DFT results

HISS gives an In vacancy near the pseudomorphic In0.5Ga0.5As/InP(001) interface (interface 1, 2.2 Å into In0.5Ga0.5As, 4×As coordination) (remark: one site in one model; a nearby site is lower; a lower state of another sort isn't counted; the defect moves or rebonds away from this site; the same calculation in HSE06 missed its lab check) a thermodynamic charge-state transition energy (+1/-3) from the valence band top of In0.5Ga0.5As of 0.71 eV. HSE06 hybrid DFT gives an As vacancy near the interface of Al2O3 on As-terminated In0.5Ga0.5As(001) (1.1 Å into the In0.5Ga0.5As from interface 1, the upper As-terminated (001) face of In0.5Ga0.5As against Al2O3, at a site bonded to 1 Al + 1 Ga + 1 In) (remark: one site in one model; not converged with the cell's size; this method missed its lab check) a thermodynamic charge-state transition energy (+3/+1) from the valence band top of In0.5Ga0.5As of 0.17 eV, an energy from the +3/+1 defect transition level up to the In0.5Ga0.5As CBM of 0.35 eV, a (+3/+1) charge transition level above the a-Al2O3 VBM of 4.24 eV and a thermodynamic transition level (+3/+1), energy below the conduction band minimum of amorphous Al2O3 of 1.20 eV.